[GGA-PBEsol] hexagonal Hf₂AlB₆ (101̄0) surface (P6/mmm), slab thickness = 18.5 Å: electronic density of states near the Fermi level (within about 0.2 eV) = 0.246 states/eV per atom
[HSE06 hybrid DFT] InSiTe₃, two-dimensional structure: ionization energy = 5.70 eV
[GGA-PBEsol] monoclinic titanium (C2/m), substitutional Sc dopant (site 1 of 2), on 1 of 36 sublattice sites: electronic density of states near the Fermi level (within about 0.4 eV) = 1.429 states/eV per atom
[r2SCAN meta-GGA] hexagonal Ti₆AuAs₂ (P6̄2m): E_form = -0.70 eV per atom
[HSE06 hybrid DFT] tetragonal PbFAt (P4/nmm), two-dimensional structure, 1L: ionization energy = 6.48 eV
[TASK] SrGaAlSe4 (P4/nbm), (100) surface, 15.3 Å film: ionization energy = 6.49 eV
[HSE06 hybrid DFT] monoclinic TiV₆Mn₂ (100) surface (C2/m), slab thickness = 8.8 Å: electronic density of states near the Fermi level (within about 0.2 eV) = 0.713 states/eV per atom
[DSH] monoclinic ordered Cs₂TlRhBr₀.₅Cl₅.₅ (Pm), two solute atoms near each other (remark: doubtful: the step to a band edge, which was taken from another method's bands, may not hold here): calculated largest eigenvalue gap in the neighborhood of the Fermi level = 5.088 eV, calculated electronic gap between occupied and empty levels = 5.088 eV